Calculated properties

According to RPBE, diffusion of the Al vacancy along the Σ5 (310)[001] symmetric tilt grain boundary in CsCl-type RuAl (remark: not checked against measurements; not relaxed in its magnetic state) has a lowest activation energy for migration along the boundary minus that in the bulk of -2.18 eV and a migration barrier in the easiest direction minus the bulk's, plus the segregation energy of -3.29 eV.

According to r²SCAN, Al self-interstitial migration along the CsCl-type NiAl Σ3[1-10](112) STGB (remark: not checked against measurements; a path might leave an antisite behind; the defect's lowest form includes an antisite, and might come apart) has a lowest activation energy for migration along the boundary minus that in the bulk of 0.62 eV and a migration barrier in the easiest direction minus the bulk's, plus the segregation energy of -0.77 eV.